| Compound | Space group | Case | Functional | Shear modulus [GPa] | Young's modulus [GPa] |
|---|---|---|---|---|---|
| Tl2Ba2Se3 | R-3m | - | r2SCAN+rVV10 | 17 | 44 |
| Tl2PaUO6 | Fm-3m | - | r2SCAN+U | 63 | 165 |
| WRuB | Cmcm | no spin | r²SCAN | 154 | 396 |
| Y2In | P63/mmc | - | PBE | 25.6 | 66 |
| WOs4 | P21/m | - | r²SCAN | 235 | 591 |
| TaNi2Zn | Fm-3m | - | r²SCAN | 57.5 | 158 |
| Na6CdCl8 | Fm-3m | - | r²SCAN | 14.2 | 35 |
| Ca2Ir2Si | C2/c | - | r²SCAN | 44 | 115 |
| YPtSn | P-62m | - | r²SCAN | 60 | 153 |
| NdTiGe | P4/nmm | - | PBE | 35 | 91 |
| Re2NiOs | Cmcm | - | r²SCAN | 184 | 474 |
| InZrTe2 | R-3m | - | r2SCAN+rVV10 | 22 | 55 |